DFT results

amorphous Al2O3 with 7.2 F per nm², Al atom (bonded to 2 C, and to F of the surface) of intact adsorbed AlMe3, coverage 0.90 per nm² | r²SCAN ΔSCF on r²SCAN+rVV10 geometries (remark: its lab check passed, but had no case like this; one small patch, and a learned potential made the glass; the surface is metastable, as it has a lower form; partly dissociated, with a bond stretched by over 18%; at best metastable, as a reacted form is lower; a bond of the surface opens) | core-level Al 2p3/2 binding-energy shift (relative to the substrate's own line) -0.53 eV | initial-state part of the Al 2p3/2 shift (relative to the substrate's own line) -0.70 eV | final-state (screening) part of the Al 2p3/2 shift (relative to the substrate's own line) 0.17 eV
the gas-phase reaction MoCl5 + B(OH)(OSiH3)2 → Mo(OB(OSiH3)2)Cl4 + HCl, second reactant: a molecular model of boron's hydroxyl; surface modeled: silica | PW6B95-D3(BJ)//ωB97X-D3(BJ) (remark: not checked against measurements) | activation enthalpy at 298 K (from separated reactants, doublet path) 25.2 kJ/mol
amorphous mixed oxide of indium, gallium and zinc in the atomic proportions 1:3:6, In atom (bonded to 6 O; 3.93 Å from the defect) at an O vacancy (charge +2; the missing O was bonded to 1 Ga and 3 Zn; nearest metals Zn at 2.1 Å, Ga at 2.3 Å, Zn at 2.5 Å, Zn at 2.6 Å and Zn at 3.1 Å) | r²SCAN (remark: not checked against measurements; a learned potential made the glass; includes a lasting rearrangement of the glass; without the cell's charged background, about 0.2 eV higher per unit of positive charge; with the core hole its sign may differ) | initial-state In 1s binding-energy shift (relative to its element's mean in the defect-free film) -0.42 eV | initial-state In 1s binding-energy shift (relative to the same atom without the defect) -0.23 eV
reaction MoCl₅* + Si* → MoCl₄* + SiCl* on Si-terminated Mo₅Si₃(110) | r²SCAN+rVV10//rev-vdW-DF2 (remark: the same calculation in rev-vdW-DF2 missed its lab check; further bonds break past the saddle) | activation barrier from the separately adsorbed reactants 1.15 eV
the aqueous reaction H3PO4 + SiH2(OSiH3)2 → P(O)(OH)2(OSiH2OSiH3) + SiH3(OH), undissociated molecules at 1 mol/L in pure water, no explicit solvent | ωB97M-V/C-PCM//B3LYP-D4 (remark: checked against only a few measurements) | Gibbs energy of reaction at 25 °C 13.8 kJ/mol
amorphous mixed oxide of indium, gallium and zinc in the atomic proportions 3:1:2, O atom (bonded to 2 In and 2 Zn; 2.57 Å from the defect) at an O vacancy holding one H (charge +1; as H on metal; the missing O was bonded to 3 In and 1 Zn; nearest metals Zn at 2.0 Å, In at 2.2 Å, In at 2.5 Å, In at 2.5 Å and In at 3.6 Å) | LAK on r²SCAN geometries (remark: such values missed their lab check; a learned potential made the glass) | quadrupole coupling C_Q of ¹⁷O -1.46 MHz
amorphous InGaZnO4, Ga atom (neighbours O at 1.85, 1.85 and 1.85 Å; H at 1.65 Å; nearest metal Zn at 3.03 Å; 1.65 Å from the defect) at an O vacancy holding one H (charge +1; as H on metal; the missing O was bonded to 2 Ga and 1 Zn; nearest metals Ga at 1.8 Å, Zn at 1.8 Å, Ga at 2.9 Å, Zn at 3.8 Å and Ga at 3.9 Å) | r²SCAN ΔSCF (remark: not checked against measurements; a learned potential made the glass; without the cell's charged background, about 0.2 eV higher per unit of positive charge) | core-level Ga 2p binding-energy shift (relative to its element's mean in the defect-free film) 0.56 eV
amorphous indium zinc oxide with an atomic In:Zn ratio of 1:2, Zn atom (neighbours O at 1.93, 1.95, 1.96 and 2.05 Å; nearest metal Zn at 3.02 Å; 2.3 Å from the defect) at interstitial H (charge +1; as a hydroxyl; nearest metals Zn at 2.3 Å, In at 2.6 Å, In at 2.8 Å, In at 2.9 Å and Zn at 3.2 Å) | r²SCAN (remark: such values missed their lab check; a learned potential made the glass) | quadrupole coupling C_Q of ⁶⁷Zn 16.4 MHz | field-gradient asymmetry η 0.48
SiO₂/Si(110), Si dangling bond (backed by three Si, a centre of the Pb family) near the interface, 0.9 Å into the Si from interface 1, total charge 0, reaction: Si• + H2 → Si-H + H | r²SCAN + harmonic transition-state theory (remark: one path at one site in one model; the released atom ends up bonded, not free; only H's modes are counted; no tunnelling; the same calculation in HSE06 missed its lab check) | kinetic isotope effect on the forward rate, hydrogen over deuterium (at 125 °C) 4.2 | kinetic isotope effect on the forward rate, hydrogen over deuterium (at 400 °C) 2.7 | kinetic isotope effect on the reverse rate, hydrogen over deuterium (at 125 °C) 3.6 | kinetic isotope effect on the reverse rate, hydrogen over deuterium (at 400 °C) 2.1
H-covered Si(110), neutral C atom on Si's site, 1.25 nm² cell | r²SCAN+rVV10 | mean length of the C atom's bonds to the host (in the top atomic layer) 1.95 Å | mean length of the C atom's bonds to the host (in the second atomic layer) 1.98 Å | mean length of the C atom's bonds to the host (in the third atomic layer) 2.00 Å | mean length of the C atom's bonds to the host (in the fourth atomic layer) 2.01 Å | mean length of the C atom's bonds to the host (in the sixth atomic layer) 2.01 Å
gas-phase reaction AlH2(NHMe) → AlH2 + NHMe | CCSD(T)//PBE0-D3(BJ) (remark: not checked against measurements) | bond dissociation enthalpy at 298 K 427.0 kJ/mol
NiSi (Pnma, no. 62), defect complex of Al_Si with off-centre O_Ni, MnP-type structure, 96-site supercell | r²SCAN (remark: not checked against measurements; may include binding to the vacancy beside O; only an order of magnitude, with no vibrational entropy) | log10 of the equilibrium pairing constant (the pairs' concentration over the product of the lone atoms', all per host atom, in dilute solution at 100 °C) 9.7 | log10 of the equilibrium pairing constant (the pairs' concentration over the product of the lone atoms', all per host atom, in dilute solution at 400 °C) 5.6
Ir (Fm3̄m, no. 225), P at a substitutional site | PBEsol (remark: not checked against measurements) | formation energy relative to that of P's most stable site 0.00 eV
hydroxylated monoclinic HfO₂ (001) slab, 7.6 bridging OH per nm², 5.7 OH per nm² replaced by F, reaction OH(surface) + HF(g) → F(surface) + H2O(g), 1.05 nm² surface cell | r²SCAN+rVV10 (remark: not checked against measurements) | mean reaction energy (from zero up to this coverage) -0.38 eV | mean reaction energy (from 3.8 per nm² up to this coverage) -0.24 eV
adsorbed MoO₂(HCl)N on β-phase Mo₂N(001) with a mixed Mo–N termination | optB88-vdW//rev-vdW-DF2 (remark: the same calculation in rev-vdW-DF2 missed its lab check; some starts fell apart, so it may be short-lived) | formation energy (against Mo(s), HCl(g), NH3(g), H2O(g) and H2(g)) -2.65 eV
hafnon (HfSiO₄), H in an interstitial position complexed with H in an interstitial position, charge 0, C2 symmetry, local vibrational mode: the highest of 2, mainly a stretch of H-H | RPBE at r²SCAN's lattice | harmonic wavenumber 4369 cm-1
bare Ru(0001) surface, reaction Hf(NMe2)4 → C8H23HfN4* + H* (by C-H scission; Hf(NMe2)4 = tetrakis(dimethylamido)hafnium) at a full inhibitor layer of diethyl sulfide (bound by Et2S → C2H5S* + C2H5*; 2.5 per nm²), less one molecule per cell,, 10 Pa gas pressure, 1.57 nm² cell | transition-state theory on optB88-vdW//r²SCAN+rVV10 (remark: not checked against measurements; no path to this product was searched; the inhibitors move aside, over an unknown barrier; with estimated vibrations) | log10 of the reverse rate constant in s⁻¹ (250 °C) 3.0
gaseous PtF2⁻, doublet, anion of: platinum difluoride | ωB97X-D3(BJ) | zero-point energy 0.084 eV
adlayer of Cp on Si-terminated IrSi(011) (axes b < a < c), surface cell area 1.57 nm² | RPBE//rev-vdW-DF2 (remark: not checked against measurements) | mean formation energy per adsorbate (5.1 per nm², against CH4(g) and H2(g)) 7.27 eV
a-TiO₂ (4.1 OH/nm²), reaction O-H* + Hf(NMe2)4 → O-Hf(NMe2)3* + HNMe2 (Hf(NMe2)4 = tetrakis(dimethylamido)hafnium) at a full inhibitor layer of acetylacetone (enol) (bound by Hacac + OH* → C5H7O2* + H2O; 2.0 per nm²), 10 Pa gas pressure, 1.46 nm² cell | transition-state theory on r²SCAN+rVV10 (remark: not checked against measurements; one patch of a glass that a learned potential made; with estimated vibrations) | log10 of the net rate per site in s⁻¹, ignoring competing reactions (150 °C) -0.8 | log10 of the net rate per site in s⁻¹, ignoring competing reactions (250 °C) -2.0 | log10 of the net rate per site in s⁻¹, ignoring competing reactions (350 °C) -2.7
W-substitutional Ta in freestanding ML 2H-WSe₂ | rev-vdW-DF2 (remark: depends on the cell's size; a carrier spreads over the cell; not checked against measurements) | formation energy when neutral (from bcc Ta and bcc W) -0.61 eV
wurtzite AlN alloyed with Zn and W at 6.25% and 2.08% of the cation sites, respectively, σ = 0, single SQS configuration, Al₄₄Zn₃WN₄₈ | r²SCAN+rVV10 | mean Born effective charge of N (perpendicular to c) -2.53 e | mean Born effective charge of N (along c) -2.71 e
Si, N in an interstitial position, [defect] = 1×10²⁰ cm⁻³, q = +1, ignoring scattering from mobile carriers | PBEsol (partly with r²SCAN force constants) + T-matrix and Boltzmann transport (remark: the same calculation in r2SCAN missed its lab check on dopants that give free carriers; from a small supercell, whose images affect the defect strongly; rough, as an atom is too loosely held to be harmonic) | lattice thermal conductivity at 300 K (free paths limited by boundaries to 20 nm) 11.6 W/(m K) | lattice thermal conductivity at 300 K (free paths limited by boundaries to 100 nm) 20.9 W/(m K) | lattice thermal conductivity at 300 K (free paths limited by boundaries to 1000 nm) 30.4 W/(m K)
OH⁻ attack on a Ge(OH)₃-SnH₃ cluster representing GeSn with Ge–Sn bond rupture in aqueous medium, 3 extra explicit H2O, [etchant] = 1 M, associative pathway | ωB97M-V/C-PCM//B3LYP-D4 (remark: this method missed its lab check) | Gibbs energy barrier at 25 °C (largest rise from the reactants or any minimum reached first) 56.6 kJ/mol | log10 of the Eyring rate per bond in s⁻¹ (25 °C, 1 mol/L of etchant) 2.9